* GaTi$_5$ (Cmmm, No. 65): DFT (PBEsol) average volume per atom 16.0 A^3/atom
* Na2AuGaF6 (C2/m), on the lattice of Ag2AuGaF6: HSE06 hybrid DFT calculated band gap E$_g$ 4.29 eV
* V4FeS4 (I4/m): mBEEF magnetization M 0.18 μB per atom
* As$_3$Cl$_3$S$_2$Se (P1, No. 1), P1 order with 33% unlike pairs: HSE06+D3(BJ) (remark: doubtful: it includes the strain energy of another functional's geometry) energy relative to the R3 ordering 59.92 meV atom⁻¹